TbP$_3$S$_6$ (P2$_1$/m, monoclinic) by r2SCAN+rVV10 → volume 21.8 Å³/atom